Relaxed structures from a DFT study of Sb on Zn's site in MgZn3Se4 (P-43m)

They can include metastable forms and reference structures, such as a clean host or a free molecule. Learned potentials proposed many of the starting structures, and made any amorphous part.

A periodic cell (Mg6SbSe24Zn17, charge +3), relaxed in r2SCAN with forces of up to 0.19 eV/Å left:
48
Lattice="-5.7376 -5.7376 5.7376 -5.7376 5.7376 5.7376 -5.7376 0 -11.4751" pbc="T T T"
Se -7.26 1.447 -7.171
Zn -8.521 -2.739 -5.838
Mg -5.649 -0.054 -5.671
Zn -8.697 2.996 -5.637
Se -9.954 -4.292 -4.303
Se -7.198 -1.473 -4.262
Se -10.012 1.467 -4.272
Zn -8.493 0.103 -2.963
Sb -11.477 -2.86 -2.871
Zn -2.869 -0.022 -2.869
Zn -11.476 2.874 -2.869
Zn -5.727 2.86 -2.826
Se -7.183 -4.261 -1.473
Se -4.26 -1.467 -1.472
Se -12.942 1.47 -1.463
Se -10.017 4.236 -1.461
Se -9.951 -1.441 -1.438
Se -7.211 1.473 -1.449
Mg -5.735 -0.017 -0.018
Zn -8.598 2.861 0.028
Zn -8.5 -2.996 0.115
Mg -11.527 0.067 0.082
Se -10.017 -4.26 1.5
Se -12.938 -1.464 1.497
Se -7.213 -1.454 1.461
Se -9.989 1.464 1.476
Se -4.293 1.478 1.471
Se -7.217 4.268 1.472
Zn -2.957 -0.093 2.719
Zn -5.751 -2.876 2.823
Zn -8.607 -0.008 2.869
Zn -11.427 2.864 2.879
Zn -5.788 2.863 2.859
Zn -14.259 -0.094 3.018
Se -7.197 -4.26 4.238
Se -4.278 -1.462 4.24
Se -10.003 -1.454 4.275
Se -7.225 1.463 4.263
Se -4.28 4.265 4.263
Zn -8.715 -2.997 5.619
Mg -5.691 0.064 5.659
Zn -8.617 2.862 5.707
Mg -5.829 5.684 5.673
Mg -11.481 -0.018 5.757
Se -7.267 -1.44 7.18
Se -10.005 1.474 7.187
Se -7.2 4.236 7.199
Zn -8.722 0.105 8.702

A periodic cell (Mg6SbSe24Zn17, charge +1), relaxed in r2SCAN:
48
Lattice="-5.7376 -5.7376 5.7376 -5.7376 5.7376 5.7376 -5.7376 0 -11.4751" pbc="T T T"
Se -7.39 1.289 -7.042
Zn -8.54 -2.834 -5.788
Mg -5.699 -0.048 -5.663
Zn -8.685 2.899 -5.678
Se -9.848 -4.43 -4.409
Se -7.209 -1.483 -4.235
Se -10.037 1.475 -4.23
Zn -2.886 -0.021 -2.854
Zn -8.524 0.086 -2.893
Zn -11.486 2.898 -2.861
Sb -11.482 -2.859 -2.849
Zn -5.728 -2.865 -2.826
Se -7.209 -4.264 -1.453
Se -12.928 1.469 -1.491
Se -7.18 1.521 -1.459
Se -10.01 4.276 -1.463
Se -4.29 -1.447 -1.439
Se -9.823 -1.295 -1.29
Mg -5.76 0.017 0.01
Zn -8.606 2.884 0.008
Zn -8.522 -2.895 0.096
Mg -11.495 0.079 0.069
Se -9.995 -4.265 1.484
Se -12.924 -1.493 1.451
Se -1.485 -1.463 1.477
Se -7.191 -1.431 1.521
Se -10.002 1.515 1.493
Se -4.288 1.479 1.473
Se -7.217 4.289 1.469
Zn -2.969 -0.073 2.827
Zn -5.768 2.877 2.85
Zn -11.455 -2.862 2.859
Zn -5.779 -2.873 2.896
Zn -14.267 -0.071 2.918
Zn -8.618 0.033 2.881
Se -10.046 -1.426 4.243
Se -7.241 -4.269 4.275
Se -4.307 -1.498 4.298
Se -7.229 1.514 4.266
Se -4.28 4.257 4.255
Zn -8.708 -2.893 5.661
Mg -5.726 0.079 5.684
Zn -8.631 2.882 5.748
Mg -5.79 5.692 5.685
Mg -11.483 0.014 5.757
Se -7.39 -1.305 7.043
Se -10.047 1.512 7.217
Zn -8.693 0.073 8.638

A periodic cell (Mg6SbSe24Zn17, charge -1), relaxed in r2SCAN with forces of up to 0.17 eV/Å left:
48
Lattice="-5.7376 -5.7376 5.7376 -5.7376 5.7376 5.7376 -5.7376 0 -11.4751" pbc="T T T"
Se -10.093 -1.567 -7.095
Se -7.5 1.241 -7.012
Mg -5.686 0.008 -5.75
Zn -8.46 -2.827 -5.726
Mg -11.478 0.058 -5.708
Zn -8.701 2.946 -5.695
Mg -11.639 -5.553 -5.535
Se -9.587 -4.536 -4.452
Se -7.12 -1.432 -4.24
Se -9.99 1.472 -4.218
Sb -11.93 -3.385 -3.427
Zn -2.875 -0.023 -2.919
Zn -11.458 2.866 -2.877
Zn -8.524 0.032 -2.795
Zn -14.466 0.104 -2.733
Se -4.249 -1.455 -1.459
Se -12.869 1.478 -1.468
Se -7.122 1.541 -1.473
Se -9.961 4.284 -1.495
Se -7.126 -4.259 -1.42
Se -9.844 -1.376 -1.423
Zn -8.547 -2.771 -0.016
Mg -11.364 -0.01 -0.026
Mg -5.732 0.02 -0.005
Zn -8.585 2.874 -0.013
Se -9.941 -4.261 1.406
Se -12.845 -1.521 1.414
Se -7.186 4.273 1.446
Se -1.527 -1.517 1.521
Se -7.163 -1.425 1.499
Se -9.975 1.502 1.477
Se -4.306 1.468 1.507
Zn -11.401 -2.884 2.799
Zn -5.809 -2.87 2.912
Zn -14.129 -0.078 2.927
Zn -3.018 -0.126 2.892
Zn -8.587 0.018 2.866
Zn -11.444 2.866 2.885
Zn -5.733 2.917 2.894
Se -7.284 -4.281 4.225
Se -10.021 -1.459 4.201
Se -7.202 1.504 4.264
Se -4.391 4.348 4.356
Zn -8.66 -2.909 5.72
Mg -11.412 -0.013 5.751
Zn -8.615 2.851 5.755
Se -7.551 -1.172 7.02
Se -10.069 1.532 7.247

A periodic cell (Mg6SbSe24Zn17, charge -3), relaxed in r2SCAN with forces of up to 0.15 eV/Å left:
48
Lattice="-5.7376 -5.7376 5.7376 -5.7376 5.7376 5.7376 -5.7376 0 -11.4751" pbc="T T T"
Se -7.538 1.048 -7.183
Zn -8.563 -2.956 -5.771
Mg -5.737 0.082 -5.776
Mg -11.372 5.612 -5.761
Mg -11.439 0.004 -5.713
Se -9.877 -4.44 -4.432
Se -9.973 1.618 -4.43
Se -7.206 -1.468 -4.303
Se -4.281 1.307 -4.064
Zn -8.542 0.258 -3.096
Zn -11.41 2.791 -2.912
Zn -5.824 -2.856 -2.848
Zn -2.868 -0.121 -2.725
Sb -11.233 -2.658 -1.899
Se -12.908 1.435 -1.551
Se -7.105 1.636 -1.49
Se -10.026 4.266 -1.454
Se -7.268 -4.273 -1.429
Se -4.353 -1.524 -1.385
Se -9.327 -0.796 -1.113
Zn -13.527 -2.378 -0.599
Zn -9.245 -3.26 -0.348
Mg -11.477 -0.077 -0.051
Mg -5.981 -0.093 0.004
Zn -8.65 2.841 0.003
Se -4.354 1.369 1.359
Se -7.304 -1.583 1.549
Se -10.073 1.514 1.52
Se -7.222 4.231 1.51
Se -12.872 -1.428 1.593
Zn -3.029 -0.214 2.707
Zn -8.574 0.023 2.832
Zn -5.665 2.814 2.835
Zn -5.85 -2.891 2.923
Zn -11.352 -2.79 2.888
Zn -14.35 -0.011 2.86
Se -7.172 1.473 4.238
Se -4.335 -1.59 4.28
Se -9.989 -1.381 4.3
Se -7.208 -4.376 4.351
Zn -8.639 -2.88 5.712
Zn -8.627 2.786 5.71
Mg -11.544 0 5.76
Se -7.313 -1.417 7.031
Se -7.208 4.172 7.13
Se -10.094 1.498 7.197
Zn -8.602 0.015 8.445
Se -9.908 -1.496 9.889

A periodic cell (Mg6SbSe24Zn17, charge -2, atomic moments summing to 0.5 μB), relaxed in r2SCAN with forces of up to 0.11 eV/Å left:
48
Lattice="-5.7376 -5.7376 5.7376 -5.7376 5.7376 5.7376 -5.7376 0 -11.4751" pbc="T T T"
Se -10.034 -1.535 -7.159
Se -7.464 1.269 -7.213
Zn -8.555 -2.932 -5.753
Mg -5.687 0.109 -5.848
Zn -8.649 2.848 -5.818
Mg -11.45 5.716 -5.705
Se -7.123 -1.448 -4.372
Se -9.935 -4.319 -4.346
Se -10.069 1.481 -4.335
Se -4.242 1.348 -4.146
Zn -8.394 0.226 -3.099
Zn -5.736 -2.853 -2.905
Zn -11.488 2.863 -2.877
Zn -2.892 -0.097 -2.746
Sb -11.053 -2.633 -1.775
Se -7.062 1.723 -1.582
Se -12.916 1.427 -1.529
Se -9.989 4.291 -1.549
Se -4.362 -1.504 -1.39
Se -9.061 -0.806 -1.063
Zn -8.927 -3.237 -0.318
Mg -11.351 -0.087 -0.195
Mg -6.064 -0.092 -0.055
Zn -8.634 2.866 -0.056
Se -12.894 -1.49 1.321
Se -4.435 1.38 1.367
Se -10.026 1.491 1.45
Se -7.251 4.252 1.484
Se -7.234 -1.628 1.582
Zn -14.282 -0.042 2.714
Zn -11.337 -2.72 2.755
Zn -3.058 -0.099 2.765
Zn -8.549 0.003 2.809
Zn -5.739 2.838 2.839
Zn -5.787 -2.906 2.978
Se -9.991 -1.379 4.249
Se -12.889 1.378 4.184
Se -4.299 4.271 4.215
Se -7.252 -4.34 4.348
Se -7.216 1.48 4.269
Zn -8.706 -2.876 5.724
Mg -5.837 -0.086 5.752
Mg -11.498 -0.016 5.766
Zn -8.66 2.819 5.752
Se -7.314 -1.546 7.132
Se -10.059 1.46 7.245
Se -7.248 4.236 7.185
Zn -8.583 -0.057 8.506

A periodic cell (Mg6SbSe24Zn17, atomic moments summing to 0.5 μB), relaxed in r2SCAN with forces of up to 0.12 eV/Å left:
48
Lattice="-5.7376 -5.7376 5.7376 -5.7376 5.7376 5.7376 -5.7376 0 -11.4751" pbc="T T T"
Zn -8.647 -0.005 -8.532
Se -7.233 1.474 -7.238
Se -10.032 -1.491 -7.139
Zn -8.532 -2.878 -5.783
Mg -5.798 0.031 -5.762
Zn -8.63 2.805 -5.774
Mg -11.505 0.001 -5.698
Se -9.787 -4.53 -4.452
Se -7.204 -1.471 -4.254
Se -10.011 1.459 -4.249
Sb -11.086 -2.418 -3.268
Zn -8.528 0.071 -2.863
Zn -11.46 2.876 -2.886
Zn -5.737 -2.851 -2.84
Zn -2.893 -0.032 -2.843
Se -7.211 -4.275 -1.461
Se -12.914 1.446 -1.519
Se -7.158 1.531 -1.455
Se -4.294 -1.465 -1.421
Se -10.033 4.265 -1.437
Se -9.745 -1.241 -1.17
Mg -0.097 -0.064 0.001
Mg -5.786 -0.008 0.025
Zn -8.613 2.871 0.009
Zn -8.515 -2.929 0.125
Mg -11.523 0.059 0.083
Se -12.94 -1.54 1.434
Se -10.008 -4.31 1.475
Se -1.523 -1.478 1.523
Se -4.325 1.43 1.503
Se -10.011 1.505 1.507
Se -7.226 4.276 1.478
Se -7.201 -1.445 1.565
Zn -11.451 -2.87 2.828
Zn -14.269 -0.124 2.925
Zn -8.623 0.035 2.913
Zn -5.775 2.862 2.868
Zn -5.778 -2.851 2.954
Se -10.072 -1.441 4.235
Se -7.264 -4.274 4.304
Se -7.219 1.495 4.301
Se -4.33 4.244 4.296
Zn -8.777 -2.929 5.689
Mg -11.493 0.005 5.761
Zn -8.636 2.86 5.78
Se -7.577 -1.268 7.019
Se -10.102 1.527 7.239
Zn -8.768 0.066 8.677

A periodic cell (Mg6SbSe24Zn17, charge +2, atomic moments summing to 0.7 μB), relaxed in r2SCAN:
48
Lattice="-5.7376 -5.7376 5.7376 -5.7376 5.7376 5.7376 -5.7376 0 -11.4751" pbc="T T T"
Se -7.349 1.36 -7.084
Zn -8.538 -2.79 -5.805
Mg -5.677 -0.043 -5.66
Zn -8.69 2.951 -5.654
Se -9.881 -4.38 -4.373
Se -7.209 -1.473 -4.246
Se -10.031 1.478 -4.245
Sb -11.483 -2.865 -2.858
Zn -2.881 -0.022 -2.858
Zn -8.521 0.093 -2.919
Zn -11.485 2.898 -2.862
Zn -5.725 2.869 -2.845
Se -7.2 -4.252 -1.462
Se -12.935 1.475 -1.476
Se -10.016 4.265 -1.456
Se -4.281 -1.453 -1.45
Se -7.2 1.498 -1.448
Se -9.88 -1.352 -1.348
Mg -5.745 0.01 0.003
Zn -8.603 2.881 0.02
Zn -8.521 -2.933 0.102
Mg -11.514 0.08 0.079
Se -10.006 -4.258 1.498
Se -12.929 -1.473 1.479
Se -1.48 -1.472 1.475
Se -7.201 -1.435 1.492
Se -9.995 1.494 1.486
Se -4.294 1.488 1.482
Se -7.217 4.284 1.473
Zn -2.965 -0.071 2.792
Zn -5.768 -2.87 2.865
Zn -8.618 0.014 2.878
Zn -11.449 2.873 2.895
Zn -5.784 2.873 2.863
Zn -14.268 -0.071 2.965
Se -7.224 -4.261 4.258
Se -4.301 -1.473 4.279
Se -10.032 -1.434 4.268
Se -7.237 1.492 4.271
Se -4.285 4.266 4.264
Zn -8.708 -2.935 5.651
Mg -5.715 0.08 5.679
Zn -8.629 2.88 5.737
Mg -5.816 5.693 5.681
Mg -11.489 0.009 5.759
Se -7.349 -1.354 7.105
Se -10.031 1.497 7.206
Zn -8.706 0.09 8.673

A periodic cell (Mg6SbSe24Zn17, charge -1), relaxed in r2SCAN with forces of up to 0.23 eV/Å left:
48
Lattice="-5.7376 -5.7376 5.7376 -5.7376 5.7376 5.7376 -5.7376 0 -11.4751" pbc="T T T"
Se -7.462 1.245 -7.101
Zn -8.54 -2.802 -5.803
Mg -5.677 0.034 -5.778
Zn -8.696 2.895 -5.802
Se -9.756 -4.459 -4.427
Se -7.175 -1.435 -4.291
Se -10.052 1.515 -4.31
Se -4.242 1.388 -4.186
Zn -8.49 0.19 -2.982
Zn -5.723 -2.8 -2.862
Zn -11.47 2.909 -2.892
Zn -2.832 -0.029 -2.793
Sb -10.966 -3.144 -2.357
Se -12.936 1.509 -1.533
Se -7.107 1.607 -1.517
Se -9.958 4.279 -1.526
Se -4.297 -1.43 -1.418
Se -9.543 -1.012 -1.183
Zn -9.105 -3.419 -0.511
Mg -5.864 -0.016 0.031
Mg -0.035 0.01 -0.018
Mg -11.439 0.132 -0.027
Zn -8.587 2.888 -0.026
Se -12.827 -1.558 1.293
Se -4.326 1.477 1.413
Se -7.257 -1.52 1.471
Se -1.497 -1.444 1.459
Se -9.99 1.566 1.493
Se -7.205 4.298 1.47
Zn -11.37 -2.804 2.82
Zn -14.152 -0.163 2.778
Zn -3.035 -0.07 2.792
Zn -8.537 0.011 2.809
Zn -5.733 2.878 2.842
Zn -5.826 -2.798 2.881
Se -10.016 -1.377 4.222
Se -12.864 1.387 4.176
Se -7.219 1.531 4.245
Se -7.234 -4.243 4.313
Se -4.341 -1.481 4.31
Zn -8.673 -2.786 5.701
Mg -5.838 0.017 5.741
Zn -8.633 2.874 5.732
Mg -11.449 0.023 5.766
Se -7.368 -1.376 7.108
Se -10.067 1.558 7.22
Zn -8.642 0.054 8.51
Se -10.037 -1.416 9.956

A periodic cell (Mg6SbSe24Zn17, charge -1), relaxed in r2SCAN with forces of up to 0.17 eV/Å left:
48
Lattice="-5.7376 -5.7376 5.7376 -5.7376 5.7376 5.7376 -5.7376 0 -11.4751" pbc="T T T"
Se -7.514 1.236 -7.082
Mg -5.587 0.147 -5.861
Zn -8.508 -2.785 -5.78
Zn -8.691 2.898 -5.779
Mg -11.482 -5.706 -5.7
Se -9.743 -4.407 -4.378
Se -7.086 -1.396 -4.332
Se -10.045 1.504 -4.295
Zn -8.437 0.173 -3.024
Zn -5.707 -2.796 -2.864
Zn -11.459 2.888 -2.871
Zn -2.822 -0.017 -2.777
Sb -10.914 -3.204 -2.208
Se -12.937 1.5 -1.518
Se -7.096 1.6 -1.514
Se -9.933 4.267 -1.524
Se -4.269 -1.441 -1.412
Se -9.533 -0.982 -1.206
Zn -8.744 -3.069 -0.16
Mg -5.833 -0.013 0.01
Mg -11.443 0.126 -0.015
Zn -8.569 2.893 -0.017
Se -12.827 -1.54 1.331
Se -4.33 1.475 1.425
Se -7.229 -1.536 1.477
Se -1.483 -1.454 1.476
Se -9.976 1.561 1.493
Se -7.192 4.306 1.479
Se -9.941 -4.314 1.573
Zn -11.358 -2.799 2.84
Zn -14.161 -0.117 2.815
Zn -3.035 -0.077 2.798
Zn -8.553 0.021 2.817
Zn -5.793 -2.843 2.915
Zn -5.72 2.889 2.858
Se -9.992 -1.377 4.241
Se -12.857 1.439 4.211
Se -7.199 1.513 4.249
Se -7.219 -4.247 4.342
Se -4.335 -1.49 4.318
Zn -8.649 -2.78 5.742
Zn -8.607 2.863 5.743
Mg -11.44 0.032 5.762
Mg -5.831 -0.005 5.767
Se -7.326 -1.413 7.165
Se -10.045 1.542 7.231
Zn -8.631 0.025 8.524
Se -10.039 -1.408 9.989

A periodic cell (Mg6SbSe24Zn17, charge -3), relaxed in r2SCAN with forces of up to 0.22 eV/Å left:
48
Lattice="-5.7376 -5.7376 5.7376 -5.7376 5.7376 5.7376 -5.7376 0 -11.4751" pbc="T T T"
Se -7.361 1.413 -7.342
Se -9.978 -1.497 -7.129
Mg -5.729 0.186 -5.864
Zn -8.538 -2.981 -5.758
Zn -8.578 2.858 -5.846
Se -9.916 -4.448 -4.474
Se -7.137 -1.429 -4.404
Se -10.023 1.499 -4.341
Se -4.24 1.39 -4.171
Zn -8.39 0.21 -3.053
Zn -5.755 -2.847 -2.938
Zn -11.478 2.871 -2.889
Zn -2.918 -0.072 -2.761
Sb -10.981 -2.333 -1.951
Se -7.039 1.807 -1.594
Se -12.869 1.416 -1.533
Se -10.032 4.309 -1.512
Se -4.394 -1.488 -1.402
Se -8.845 -0.782 -0.968
Zn -9.14 -3.296 -0.511
Mg -11.307 -0.196 -0.201
Mg -6.184 -0.119 -0.095
Zn -8.642 2.877 -0.061
Se -4.47 1.346 1.317
Se -12.922 -1.459 1.352
Se -10.03 1.485 1.444
Se -1.525 -1.489 1.454
Se -7.264 4.269 1.486
Se -7.19 -1.572 1.713
Zn -11.328 -2.66 2.726
Zn -14.327 -0.056 2.728
Zn -3.028 -0.021 2.784
Zn -5.74 2.817 2.795
Zn -8.531 0.057 2.857
Zn -5.753 -2.88 3.049
Se -12.922 1.4 4.17
Se -4.293 4.227 4.165
Se -10.01 -1.327 4.257
Se -7.203 1.527 4.311
Se -7.266 -4.343 4.355
Zn -8.763 -2.883 5.701
Mg -5.723 5.642 5.699
Mg -5.81 -0.076 5.778
Mg -11.533 0.028 5.767
Zn -8.691 2.855 5.765
Se -7.381 -1.515 7.078
Se -10.075 1.484 7.263
Zn -8.58 -0.037 8.519

A periodic cell (Mg12SbSe48Zn35, charge +3), relaxed in r2SCAN with forces of up to 0.14 eV/Å left:
96
Lattice="5.7376 11.4751 5.7376 5.7376 5.7376 -11.4751 -5.7376 11.4751 -5.7376" pbc="T T T"
Zn 2.993 17.089 -14.188
Se 4.244 12.954 -12.957
Se 1.452 15.712 -12.933
Zn 2.888 14.348 -11.449
Mg 0.065 17.151 -11.402
Zn 2.99 19.94 -11.331
Se 4.193 10.055 -10.057
Se 1.449 12.95 -10.02
Se 7.196 12.98 -10.012
Se -1.497 15.75 -10.013
Se 4.279 15.752 -10.01
Se 1.456 18.67 -9.967
Se 4.277 21.503 -10.004
Sb 5.736 8.638 -8.603
Zn -0.009 14.372 -8.605
Zn 5.745 14.391 -8.595
Zn 2.885 17.185 -8.586
Zn 0.014 20.092 -8.553
Zn 5.737 20.061 -8.612
Zn 2.855 22.95 -8.594
Zn 5.733 25.774 -8.611
Zn 2.754 11.617 -8.47
Se 4.206 7.177 -7.179
Se 1.436 10.015 -7.208
Se 7.28 10.051 -7.155
Se -1.479 12.946 -7.217
Se 4.279 12.985 -7.193
Se 1.466 15.739 -7.207
Se 7.219 15.763 -7.208
Se 4.266 18.687 -7.218
Se 1.479 21.49 -7.195
Se 7.204 21.503 -7.218
Se 4.266 24.413 -7.211
Zn -2.76 14.499 -5.867
Zn 8.485 19.944 -5.877
Zn 8.592 14.346 -5.762
Mg 5.705 17.2 -5.762
Zn 2.871 25.802 -5.752
Mg -0.019 11.5 -5.72
Mg 5.672 11.555 -5.661
Zn 2.854 14.373 -5.707
Mg 0.038 17.237 -5.741
Zn 2.871 20.076 -5.744
Mg 5.716 22.942 -5.741
Zn 2.756 8.759 -5.6
Se 1.457 7.206 -4.272
Se -1.478 10.003 -4.277
Se -4.212 12.914 -4.296
Se 1.478 12.934 -4.271
Se 7.228 12.954 -4.271
Se -1.431 15.742 -4.264
Se 10.023 15.719 -4.282
Se 4.271 15.75 -4.265
Se 1.479 18.698 -4.262
Se 7.168 18.69 -4.277
Se 4.258 21.49 -4.274
Se 4.288 10.018 -4.23
Zn 8.482 17.086 -3.02
Zn -2.743 17.35 -3.003
Zn 2.891 5.773 -2.866
Zn 0.068 14.35 -2.861
Zn 5.725 14.343 -2.881
Zn 2.866 17.218 -2.88
Zn 0.023 20.099 -2.873
Zn 5.68 20.091 -2.872
Zn 2.858 22.961 -2.899
Zn 0.007 8.624 -2.848
Zn 2.878 11.508 -2.835
Se 1.448 4.287 -1.51
Se 4.277 7.209 -1.457
Se 1.483 10.009 -1.474
Se -1.427 12.949 -1.459
Se 4.291 12.954 -1.464
Se 1.493 15.749 -1.467
Se 7.207 15.746 -1.465
Se -1.45 18.689 -1.455
Se 4.261 18.685 -1.471
Se 1.493 21.494 -1.467
Mg 0.061 5.822 -0.074
Zn 2.891 8.632 -0.008
Mg 0.046 11.466 0.021
Mg 5.739 11.472 0
Zn 2.878 14.334 -0.009
Mg 0.027 17.203 -0.01
Mg 5.723 17.219 -0.017
Zn 2.859 20.062 -0.01
Se 4.27 15.751 1.448
Se 4.284 10.003 1.472
Se 1.482 12.956 1.473
Se 7.208 12.952 1.453
Se 1.47 18.68 1.462
Zn 2.873 11.462 2.836
Zn 5.733 14.349 2.81
Zn 2.877 17.208 2.833
Se 4.286 12.944 4.233
Mg 5.672 11.412 5.661

A periodic cell (Mg12SbSe48Zn35, charge +1), relaxed in r2SCAN:
96
Lattice="5.7376 11.4751 5.7376 5.7376 5.7376 -11.4751 -5.7376 11.4751 -5.7376" pbc="T T T"
Se 4.245 12.957 -12.96
Se 1.464 15.748 -12.953
Zn 2.864 14.347 -11.479
Mg 0.027 17.138 -11.394
Zn 2.956 20.042 -11.387
Se 4.11 10.168 -10.152
Se 1.441 12.967 -10.027
Se -1.498 15.717 -9.975
Se 4.267 15.737 -10.016
Se 1.47 18.681 -9.998
Se 4.297 21.5 -9.975
Sb 5.74 8.586 -8.599
Zn 2.783 11.551 -8.568
Zn 0.001 14.345 -8.606
Zn 5.728 14.348 -8.61
Zn 2.875 17.194 -8.605
Zn -0.002 20.075 -8.592
Zn 5.735 20.058 -8.605
Zn 2.865 22.958 -8.591
Zn 5.731 25.808 -8.61
Se 1.468 9.997 -7.21
Se -1.437 12.918 -7.239
Se 4.266 12.941 -7.206
Se 1.471 15.734 -7.214
Se 7.2 15.741 -7.214
Se 4.269 18.668 -7.212
Se 1.471 21.475 -7.212
Se 7.183 21.485 -7.231
Se 4.267 24.428 -7.201
Se 7.385 10.173 -7.05
Se 4.082 7.042 -7.02
Zn -2.77 14.38 -5.822
Zn 8.536 20.043 -5.808
Zn 2.874 20.072 -5.751
Mg 0.01 11.472 -5.737
Mg 5.709 11.542 -5.665
Zn 2.861 14.345 -5.734
Zn 8.596 14.354 -5.745
Mg 0.014 17.207 -5.747
Mg 5.728 17.2 -5.74
Mg 5.726 22.946 -5.745
Zn 2.779 8.644 -5.643
Se -4.075 12.785 -4.435
Se -1.433 9.971 -4.29
Se 4.267 10.001 -4.261
Se 1.475 12.932 -4.273
Se -1.455 15.745 -4.266
Se 4.265 15.735 -4.27
Se 10.004 15.75 -4.265
Se 1.478 18.671 -4.287
Se 7.203 18.675 -4.269
Se 4.276 21.468 -4.281
Se 1.434 7.183 -4.234
Se 7.216 12.974 -4.242
Zn 2.866 5.733 -2.856
Zn -0.001 8.602 -2.857
Zn 2.856 11.465 -2.858
Zn 0.023 14.337 -2.872
Zn 5.705 14.335 -2.854
Zn 8.522 17.129 -2.89
Zn 2.862 17.203 -2.878
Zn -2.772 17.306 -2.905
Zn 0.025 20.08 -2.906
Zn 5.723 20.074 -2.871
Zn 2.877 22.938 -2.896
Zn -2.775 11.388 -2.833
Se 1.467 4.254 -1.465
Se 4.27 7.195 -1.465
Se 1.465 9.994 -1.466
Se -1.456 12.942 -1.466
Se 4.255 12.927 -1.465
Se 1.469 15.74 -1.474
Se -1.424 18.722 -1.454
Se 4.268 18.669 -1.48
Se 1.495 21.459 -1.503
Se 7.165 15.713 -1.446
Mg 0.035 5.805 -0.066
Mg -0.019 22.88 -0.073
Zn 2.877 8.607 -0.009
Mg 0.014 11.464 0.007
Mg 5.736 11.466 -0.008
Zn 2.86 14.334 -0.008
Zn 8.591 14.327 0.009
Mg 0.018 17.212 0
Mg 5.716 17.208 0.007
Zn 2.874 20.064 -0.013
Se 1.473 7.212 1.472
Se 4.272 10 1.462
Se 1.47 12.939 1.469
Se 7.196 12.931 1.471
Se 4.26 15.729 1.468
Se 1.472 18.689 1.468
Zn 2.867 11.461 2.854
Zn 5.734 14.336 2.857
Zn 2.865 17.203 2.853
Se 4.267 12.938 4.264

A periodic cell (Mg12SbSe48Zn35, charge -1), relaxed in r2SCAN:
96
Lattice="5.7376 11.4751 5.7376 5.7376 5.7376 -11.4751 -5.7376 11.4751 -5.7376" pbc="T T T"
Se 1.493 15.729 -12.982
Zn 2.36 19.5 -11.97
Mg 5.683 11.448 -11.479
Zn 2.863 14.33 -11.49
Mg 0.03 17.196 -11.477
Mg 5.656 22.882 -11.441
Se 4.166 10.05 -10.108
Se 4.204 21.376 -10.053
Se 1.434 12.976 -10.035
Se -1.471 15.72 -10.016
Se 4.277 15.726 -10.016
Se 7.204 18.677 -9.993
Se 1.452 18.589 -9.9
Zn 2.853 11.461 -8.717
Zn 5.687 20.137 -8.651
Zn 2.946 22.897 -8.67
Zn -2.848 11.488 -8.641
Zn 5.743 14.317 -8.622
Zn 0.006 14.358 -8.637
Zn 2.924 17.176 -8.556
Zn 0.006 20.082 -8.607
Zn 8.577 22.956 -8.618
Zn 5.732 25.806 -8.618
Sb 6.224 8.296 -8.089
Se 4.246 12.922 -7.254
Se 7.163 21.487 -7.255
Se 1.463 10.013 -7.246
Se -1.427 12.938 -7.249
Se 1.479 15.718 -7.202
Se 7.208 15.725 -7.227
Se 4.301 18.671 -7.198
Se 9.983 18.684 -7.21
Se 1.475 21.49 -7.224
Se 4.254 24.425 -7.22
Se 3.993 6.978 -7.019
Se 7.623 10.423 -6.912
Mg 0.011 11.464 -5.769
Zn 2.883 14.314 -5.762
Zn -2.805 14.368 -5.813
Mg 0.022 17.213 -5.762
Zn 2.877 20.076 -5.775
Zn 8.566 20.143 -5.77
Mg 5.736 22.961 -5.767
Zn 2.777 8.629 -5.709
Mg 5.736 11.557 -5.729
Zn 8.605 14.329 -5.749
Mg 5.735 17.18 -5.745
Se -1.383 9.883 -4.358
Se -4.014 12.74 -4.433
Se 4.288 9.992 -4.313
Se 1.478 12.925 -4.294
Se 4.258 15.717 -4.281
Se -1.452 15.756 -4.289
Se 9.994 15.753 -4.271
Se 1.485 18.683 -4.294
Se 7.18 18.675 -4.308
Se 4.274 21.481 -4.298
Se 1.449 7.172 -4.242
Se 7.217 12.975 -4.229
Zn 2.879 5.708 -2.883
Zn 0.015 8.56 -2.856
Zn -2.706 11.314 -2.917
Zn 2.881 11.453 -2.901
Zn 0.018 14.34 -2.896
Zn 5.711 14.324 -2.857
Zn 8.484 17.143 -2.914
Zn 2.856 17.189 -2.887
Zn 0.061 20.135 -2.905
Zn 5.737 20.076 -2.894
Se 1.46 4.261 -1.476
Se -1.481 7.207 -1.488
Se 4.271 7.194 -1.485
Se 1.484 9.994 -1.495
Se -1.376 12.84 -1.537
Se 4.244 12.922 -1.476
Se 1.452 15.741 -1.473
Se 4.266 18.654 -1.508
Se -1.366 18.772 -1.479
Se 1.503 21.508 -1.493
Se 7.138 15.705 -1.448
Zn 2.877 8.602 -0.032
Mg 0.043 11.444 0.02
Mg 5.743 11.472 -0.026
Zn 2.846 14.326 -0.003
Zn 8.6 14.337 -0.008
Mg 5.711 17.211 0.007
Zn 2.845 20.031 -0.047
Se 1.464 7.216 1.411
Se 4.276 10.007 1.439
Se 1.441 18.667 1.431
Se 7.194 12.938 1.456
Se 4.248 15.733 1.465
Zn 2.978 5.896 2.794
Zn 2.875 11.466 2.854
Zn 5.723 14.33 2.865
Mg 5.714 11.464 5.706
